A gold-on-silicon substitution (AuSi) in zinc-blende silicon carbide (3C polytype, charge -2, spin 1/2, about Cs symmetry, nucleus: Si with 4 C at 1.82 to 1.90 Å, 1.82 Å from the atom with the most spin) was studied in DD-PBE0 on HSE06 geometries, where its Voronoi spin population of the atom equals 0.001 electrons.
A complex of an indium-on-gallium substitution and a lithium-on-gallium substitution (InGa–LiGa) in beta-gallia (space group C2/m) (charge -1, spin 1/2, on the Ga site with 4 O at a mean 1.84 Å and the Ga site with 6 O at a mean 2.00 Å, about C1 symmetry, nucleus: Ga with 6 O at 1.92 to 2.07 Å, 1.98 Å from the atom with the most spin) was studied in HSE, where its Voronoi spin population of the atom equals -0.007 electrons, its net s-electron spin within the atom's projector augmented-wave sphere equals -0.004 electrons and its spin-up minus spin-down p occupation in the atom's PAW sphere equals -0.007 electrons.